Relaxed structures from a DFT study of these cases:
- a Ga dangling bond (backed by three N) with added O near the interface of Al2SiO5 on GaN(0001)
- a Ga dangling bond (backed by three N) near the interface of Al2SiO5 on GaN(0001)

They can include metastable forms and reference structures, such as a clean host or a free molecule. Learned potentials proposed many of the starting structures, and made any amorphous part.

A periodic cell (Al30Ga75H3N75O77Si15, charge +2, net moment 1 μB), relaxed in HSE06:
275
Lattice="11.4785 0 0 -0.4415 11.47 0 0.5053 -0.5656 23.5528" pbc="T T T"
N 7.252 8.578 0.039
N 3.596 0.928 0.063
N 0.47 1.67 0.07
N 2.692 3.962 0.117
N 8.076 5.544 0.08
N 10.305 7.845 0.074
N 1.019 10.141 0.054
N 9.399 10.869 0.085
N 4.955 6.277 0.374
Ga 8.485 0.731 0.5
Ga 5.402 1.466 0.511
Ga 7.568 3.721 0.556
Ga 9.882 6.009 0.642
Ga 3.585 7.594 0.594
Ga 5.897 9.842 0.586
Ga 2.823 10.583 0.634
Ga 2.24 2.187 0.719
Ga 10.69 3.008 0.66
Ga 4.472 4.437 0.688
Ga 1.433 5.309 0.666
Ga 6.768 6.835 0.684
Ga 0.597 8.343 0.682
Ga 8.954 9.086 0.728
Ga -0.319 11.385 0.728
N 8.488 0.695 2.484
N 5.416 1.44 2.494
N 7.608 3.746 2.526
N 5.872 9.881 2.543
N 2.299 2.197 2.64
N 10.7 2.989 2.604
N 4.51 4.488 2.631
N 1.44 5.306 2.61
N 9.834 6.048 2.589
N 6.746 6.815 2.626
N 3.624 7.581 2.574
N 0.573 8.342 2.61
N 8.958 9.104 2.643
N 2.772 10.623 2.582
N -0.332 11.382 2.645
Ga 6.739 0.191 3.185
Ga 3.66 0.935 3.214
Ga 8.922 2.474 3.186
Ga 5.855 3.22 3.191
Ga 2.742 3.998 3.241
Ga 11.152 4.774 3.232
Ga 8.063 5.521 3.214
Ga 4.958 6.295 3.206
Ga 7.178 8.603 3.238
Ga 4.102 9.358 3.207
Ga 9.365 10.904 3.234
Ga 0.533 1.704 3.266
Ga 1.888 7.072 3.266
Ga 10.284 7.826 3.251
Ga 1.014 10.124 3.258
N 6.742 0.19 5.147
N 8.937 2.473 5.143
N 5.853 3.238 5.144
N 3.648 0.943 5.168
N 0.546 1.703 5.21
N 2.747 4.001 5.188
N 11.154 4.775 5.176
N 8.063 5.534 5.166
N 4.961 6.304 5.16
N 1.882 7.077 5.205
N 10.282 7.843 5.197
N 7.174 8.604 5.185
N 4.091 9.366 5.164
N 1.002 10.133 5.204
N 9.379 10.898 5.182
Ga 11.584 -0.08 5.844
Ga 8.504 0.701 5.806
Ga 5.411 1.463 5.784
Ga 2.32 2.215 5.817
Ga 10.699 2.992 5.796
Ga 7.616 3.746 5.783
Ga 4.524 4.517 5.778
Ga 1.438 5.287 5.816
Ga 9.831 6.051 5.795
Ga 6.725 6.81 5.788
Ga 3.656 7.583 5.81
Ga 0.569 8.356 5.844
Ga 8.942 9.111 5.813
Ga 5.848 9.88 5.804
Ga 2.769 10.633 5.827
N 5.402 1.476 7.728
N 10.711 3 7.745
N 7.62 3.753 7.736
N 4.514 4.523 7.733
N 9.841 6.065 7.738
N 6.718 6.814 7.746
N 11.575 -0.086 7.817
N 8.521 0.702 7.764
N 2.316 2.213 7.78
N 1.443 5.299 7.765
N 3.657 7.586 7.761
N 0.585 8.374 7.802
N 8.943 9.105 7.774
N 5.842 9.884 7.763
N 2.761 10.632 7.792
Ga 6.735 0.217 8.341
Ga 8.071 5.55 8.328
Ga 3.659 0.942 8.396
Ga 0.533 1.716 8.388
Ga 8.956 2.497 8.381
Ga 5.841 3.262 8.354
Ga 2.757 4.013 8.376
Ga 11.153 4.784 8.373
Ga 4.951 6.292 8.385
Ga 1.903 7.078 8.397
Ga 10.294 7.841 8.378
Ga 7.167 8.598 8.368
Ga 4.081 9.354 8.424
Ga 9.362 10.873 8.44
Ga 1.008 10.154 8.479
N 6.733 0.25 10.265
N 0.512 1.712 10.347
N 8.971 2.518 10.344
N 5.835 3.283 10.301
N 2.737 4.011 10.345
N 11.161 4.799 10.315
N 8.081 5.573 10.259
N 10.35 7.855 10.323
N 7.147 8.59 10.337
N 3.666 0.943 10.359
N 4.93 6.272 10.358
N 1.924 7.079 10.358
N 4.081 9.333 10.394
N 1.008 10.193 10.504
N 9.313 10.839 10.46
Ga 8.457 0.745 10.946
Ga 5.427 1.489 10.917
Ga 2.298 2.208 10.863
Ga 7.616 3.808 10.867
Ga 1.427 5.306 10.917
Ga 6.723 6.785 10.857
Ga 5.856 9.929 10.889
Ga 11.509 -0.043 11.027
Ga 10.723 3.041 10.985
Ga 4.499 4.496 10.998
Ga 9.82 6.092 10.953
Ga 3.663 7.557 11.044
Ga 0.618 8.357 10.98
Ga 8.91 8.994 10.986
Ga 2.833 10.648 11.114
O 9.24 7.775 12.488
O 5.943 10.364 12.614
O 2.298 1.996 12.729
O 7.467 3.853 12.721
O 9.698 5.295 12.654
O 6.648 6.413 12.667
O 8.367 1.139 12.798
O 5.483 1.817 12.791
O 1.161 5.544 12.812
O 1.124 8.247 12.806
O 11.116 0.387 12.857
O 11.228 3.127 12.876
O 4.086 4.166 12.86
O 3.335 10.644 12.889
O 3.726 7.181 13.007
Al 7.121 2.269 13.419
Al 8.051 5.48 13.42
Al 0.68 1.729 13.498
Al 3.901 2.226 13.54
Al 11.168 4.798 13.453
Al 9.544 0.229 13.795
Al 2.104 6.719 13.774
Al 5.435 7.096 13.769
O 8.702 7.381 13.777
O 8.195 10.114 13.779
Si 6.512 10.006 14.034
Si 0.65 8.922 14.222
Si 4.15 4.727 14.408
Si 2.973 10.88 14.417
O 6.081 8.518 14.458
O 10.624 9.262 14.457
O 1.489 10.243 14.525
Al 8.999 8.849 14.724
O 3.58 0.979 14.77
O 5.323 5.702 14.791
O 8.347 4.963 15.049
O 2.765 5.404 15.006
O 7.285 2.341 15.096
O 4.149 3.233 15.061
O 1.105 7.566 15.088
O 0.832 1.596 15.151
O 11.023 5.314 15.174
O 6.178 11.028 15.207
O 9.697 0.662 15.415
O 3.655 10.297 15.842
Si 9.599 4.885 15.977
O 8.458 9.103 16.303
Al 3.805 2.186 16.519
Al 11.509 6.781 16.452
Si 6.784 2.383 16.572
Al 1.113 0.968 16.668
O 9.915 3.47 16.72
Al 5.249 11.022 16.66
O 5.44 1.417 16.78
O 1.471 3.49 16.897
Al 2.569 4.883 16.876
O 0.801 10.684 16.947
Al 9.451 1.133 16.989
O 9.7 6.189 16.987
O 6.522 3.819 17.182
O 2.771 1.001 17.318
O 11.132 8.253 17.319
O 1.397 6.165 17.394
Al 2.669 10.646 17.375
O 3.829 6.528 17.452
O 7.833 1.608 17.61
Al 11.437 3.306 17.633
O 3.862 3.724 17.582
O 6.722 6.756 17.569
Si 8.146 9.612 17.767
O 6.554 10.111 17.834
O 11.177 1.421 17.856
Si 0.408 9.468 17.963
O 9.42 -0.408 18.119
O 2.029 9.026 18.134
Al 8.395 6.712 18.193
Si 5.268 6.82 18.197
O 4.227 10.758 18.204
Al 2.435 7.281 18.366
Al 5.381 3.934 18.467
O 8.449 8.394 18.774
O 11.201 4.24 19.063
O 4.889 8.141 19.059
Al 5.347 9.821 19.128
O 11.258 10.204 19.227
Al 10.708 0.123 19.264
O 8.698 5.343 19.322
O 5.291 5.531 19.282
Al 7.534 1.893 19.488
O 9.168 2.628 19.517
O 6.088 2.868 19.66
Si 9.723 4.184 19.695
O 2.213 6.927 20.002
O 7.45 0.279 20.196
O 10.667 0.926 20.89
O 5.483 9.966 20.927
Al 5.571 5.988 20.973
O 1.741 -0.355 21.325
O 1.394 2.591 21.343
O 10.174 3.907 21.303
O 2.394 4.712 21.334
O 9.46 7.234 21.311
O 6.385 7.486 21.258
O 7.652 2.392 21.391
O 2.979 9.103 21.365
O 8.121 9.756 21.37
Al 9.43 2.225 21.519
O 4.552 2.408 21.476
O 0.444 6.07 21.499
Si 2.405 6.345 21.492
O 0.293 8.643 21.457
Si 6.877 10.753 21.459
Si 6.102 2.974 21.61
Al 0.501 4.243 21.639
O 4.085 6.704 21.582
Al 4.618 8.487 21.65
O 6.151 4.587 21.7
Al 7.98 8.057 21.696
Al 0.808 1.002 21.762
Al 3.052 3.167 21.827
Si 1.553 9.618 21.834
Si 10.939 7.321 21.88
H 4.05 0.394 22.597
H 8.586 5.02 22.616
H 9.898 10.223 22.621
N 7.209 -0.368 23.234
N 9.471 1.942 23.42
N 2.335 6.537 23.394
N 6.283 2.687 23.481
N 11.705 4.188 23.549
N 4.66 8.768 23.534

A periodic cell (Al30Ga75H3N75O77Si15, net moment 1 μB), relaxed in HSE06:
275
Lattice="11.4785 0 0 -0.4415 11.47 0 0.5053 -0.5656 23.5528" pbc="T T T"
N 3.568 0.904 0.029
N 0.45 1.64 0.06
N 2.694 3.94 0.079
N 8.056 5.53 0.088
N 10.27 7.819 0.086
N 7.205 8.587 0.055
N 0.96 10.106 0.065
N 9.352 10.847 0.079
Ga 8.424 0.688 0.509
Ga 5.368 1.477 0.479
Ga 3.613 7.514 0.524
Ga 10.676 2.988 0.639
Ga 7.548 3.718 0.56
Ga 4.501 4.491 0.573
Ga 1.389 5.263 0.595
Ga 9.867 5.968 0.597
Ga 6.682 6.805 0.632
Ga 5.814 9.816 0.551
Ga 2.794 10.535 0.583
Ga 2.224 2.175 0.677
Ga 0.568 8.301 0.669
Ga 8.915 9.056 0.717
Ga -0.36 11.365 0.72
N 8.449 0.685 2.491
N 5.384 1.45 2.472
N 7.579 3.748 2.531
N 3.603 7.563 2.534
N 5.827 9.885 2.524
N 2.282 2.197 2.607
N 10.677 2.987 2.592
N 4.5 4.503 2.553
N 1.411 5.295 2.565
N 9.811 6.039 2.568
N 6.709 6.815 2.591
N 0.547 8.332 2.602
N 8.929 9.103 2.638
N 2.744 10.621 2.553
N -0.363 11.383 2.641
Ga 6.692 0.19 3.166
Ga 3.634 0.932 3.183
Ga 0.518 1.713 3.233
Ga 8.897 2.475 3.16
Ga 5.817 3.233 3.162
Ga 2.737 4.006 3.178
Ga 11.132 4.776 3.206
Ga 8.034 5.535 3.183
Ga 4.932 6.294 3.17
Ga 1.873 7.059 3.223
Ga 10.256 7.818 3.223
Ga 7.137 8.602 3.196
Ga 4.065 9.342 3.17
Ga 0.992 10.119 3.225
Ga 9.332 10.901 3.22
N 6.705 0.208 5.133
N 8.914 2.5 5.124
N 5.822 3.258 5.13
N 2.737 4.025 5.146
N 4.94 6.321 5.142
N 4.068 9.376 5.143
N 3.628 0.962 5.15
N 0.536 1.738 5.18
N 11.134 4.798 5.158
N 8.036 5.563 5.15
N 1.86 7.09 5.177
N 10.251 7.861 5.176
N 7.144 8.625 5.154
N 0.986 10.147 5.177
N 9.351 10.924 5.171
Ga 11.575 -0.047 5.785
Ga 8.464 0.733 5.774
Ga 5.386 1.485 5.779
Ga 2.311 2.247 5.791
Ga 10.68 3.016 5.768
Ga 7.588 3.774 5.755
Ga 4.5 4.543 5.77
Ga 1.425 5.303 5.788
Ga 9.807 6.072 5.776
Ga 6.699 6.841 5.775
Ga 3.632 7.598 5.794
Ga 0.541 8.368 5.809
Ga 8.906 9.131 5.782
Ga 5.824 9.895 5.787
Ga 2.755 10.65 5.802
N 11.584 -0.016 7.74
N 8.475 0.763 7.728
N 5.388 1.509 7.739
N 10.695 3.045 7.721
N 7.595 3.798 7.714
N 4.498 4.566 7.734
N 1.43 5.33 7.741
N 9.818 6.103 7.728
N 6.699 6.874 7.743
N 8.906 9.163 7.747
N 2.32 2.267 7.766
N 3.632 7.615 7.75
N 0.541 8.405 7.772
N 5.83 9.914 7.752
N 2.758 10.666 7.772
Ga 8.038 5.594 8.309
Ga 9.366 10.961 8.326
Ga 6.713 0.233 8.356
Ga 3.639 0.978 8.394
Ga 0.537 1.776 8.357
Ga 8.938 2.55 8.354
Ga 5.824 3.306 8.354
Ga 2.743 4.067 8.399
Ga 11.146 4.826 8.354
Ga 4.94 6.338 8.403
Ga 1.87 7.114 8.387
Ga 10.241 7.896 8.354
Ga 7.146 8.65 8.407
Ga 4.079 9.379 8.422
Ga 0.983 10.197 8.406
N 8.055 5.621 10.237
N 6.722 0.257 10.302
N 0.542 1.815 10.314
N 8.966 2.591 10.322
N 5.826 3.338 10.309
N 11.153 4.859 10.302
N 1.852 7.144 10.327
N 10.224 7.936 10.32
N 9.363 11.017 10.268
N 3.656 0.979 10.38
N 2.723 4.09 10.382
N 4.942 6.334 10.366
N 7.155 8.67 10.417
N 4.094 9.362 10.378
N 0.968 10.251 10.392
Ga 9.809 6.133 10.842
Ga 8.475 0.806 10.873
Ga 5.43 1.54 10.905
Ga 2.313 2.278 10.902
Ga 7.607 3.87 10.865
Ga 6.718 6.838 10.932
Ga 0.53 8.431 10.897
Ga 8.928 9.238 10.909
Ga 11.538 0.06 10.962
Ga 10.731 3.103 10.979
Ga 4.492 4.575 11.033
Ga 1.401 5.392 11.011
Ga 5.822 9.967 11.036
Ga 2.781 10.636 11.023
Ga 3.611 7.59 11.085
O 9.327 9.898 12.649
O 7.654 3.832 12.735
O 9.76 5.84 12.67
O 6.868 6.413 12.71
O 0.526 8.348 12.698
O 11.196 0.551 12.782
O 8.388 1.008 12.754
O 5.555 1.84 12.772
O 2.316 2.013 12.779
O 3.514 7.077 12.832
O 3.029 10.232 12.796
O 5.86 10.336 12.825
O 11.192 3.282 12.864
O 4.162 4.136 12.876
O 1.116 5.559 12.901
Al 7.228 2.228 13.38
Al 0.654 1.886 13.522
Al 8.243 5.415 13.546
Al 9.64 0.001 13.585
Al 3.95 2.137 13.572
Al 11.016 4.942 13.58
Al 2.227 6.596 13.846
O 7.942 9.456 14.113
Si 0.448 8.834 14.189
Si 6.343 9.779 14.227
Al 6.267 6.899 14.323
Si 2.698 10.668 14.28
Si 4.25 4.653 14.423
O 1.086 10.32 14.407
O 3.876 0.639 14.539
O 9.306 4.468 14.689
O 5.612 8.431 14.683
O 5.58 5.391 14.837
O 7.992 6.823 14.8
O 10.56 8.412 14.946
O 1.434 7.744 14.989
O 7.219 2.299 15.06
O 3.945 3.157 15.062
O 3.002 5.497 15.101
O 0.823 1.706 15.19
Al 8.822 8.336 15.183
O 9.536 0.256 15.266
O 11.351 5.589 15.302
O 6.231 10.891 15.495
O 3.342 10.122 15.732
Si 9.991 4.937 16.071
Al 5.099 -0.053 16.187
Al 0.293 7.066 16.311
Al 8.438 -0.194 16.501
Al 1.07 0.868 16.631
Si 6.776 2.352 16.564
O 8.475 9.371 16.575
O 5.255 1.678 16.68
Al 3.576 2.563 16.796
O 9.497 6.246 16.876
O 0.783 10.607 16.939
O 10.425 3.748 17.014
Al 2.884 5.187 17.004
O 2.815 0.967 17.114
O 1.943 3.577 17.108
O 6.869 3.77 17.268
O 7.62 1.215 17.441
O 1.556 6.347 17.356
Al 2.619 10.587 17.367
O 11.239 8.214 17.516
O 4.211 4.025 17.627
O 3.927 6.646 17.696
Al 0.382 3.267 17.851
O 6.715 6.755 17.89
O 4.302 10.79 17.932
O 11.645 1.476 18.048
Si 0.387 9.521 18.111
Si 8.287 9.416 18.215
Al 8.445 6.505 18.294
O 2.036 9.153 18.342
O 6.728 9.677 18.255
O 8.903 10.996 18.305
Al 2.475 7.415 18.504
Al 5.724 4.105 18.561
Si 5.294 6.892 18.622
O 8.807 8.11 18.931
Al 10.699 0.378 19.157
Al 5.346 10.046 19.178
Al 7.572 1.637 19.314
O 9.236 2.359 19.331
O 8.857 5.094 19.253
O 11.196 10.362 19.258
O 11.44 4.002 19.415
O 4.745 8.263 19.354
O 6.265 2.793 19.601
Si 9.797 3.89 19.649
O 5.352 5.541 19.586
O 6.98 0.107 20.005
O 2.049 6.893 20.038
O 10.669 0.893 20.946
O 5.254 10.004 21.055
O 1.768 -0.414 21.343
O 7.692 1.979 21.328
O 1.464 2.5 21.299
O 10.047 3.707 21.304
O 2.307 4.686 21.304
O 6.316 7.456 21.323
O 7.945 9.781 21.276
O 4.63 2.614 21.376
Al 0.442 4.171 21.433
O 9.346 7.211 21.39
O 2.854 8.94 21.399
Si 6.678 10.753 21.446
Si 6.266 2.913 21.474
O 6.691 4.462 21.501
Al 5.634 5.833 21.536
O 0.29 6.003 21.493
Si 2.37 6.316 21.503
O 4.015 6.624 21.529
Al 4.555 8.39 21.491
O 0.17 8.627 21.464
Al 9.426 2.06 21.629
Al 0.828 0.949 21.744
Al 7.89 8.081 21.713
Al 3.061 3.178 21.782
Si 1.473 9.546 21.846
Si 10.85 7.273 21.882
H 4.016 0.336 22.564
H 8.52 4.971 22.622
H 9.874 10.215 22.613
N 7.15 -0.379 23.23
N 6.308 2.667 23.41
N 2.29 6.493 23.382
N 9.436 1.895 23.497
N 11.67 4.134 23.472
N 5.463 5.696 23.544
N 4.601 8.716 23.485
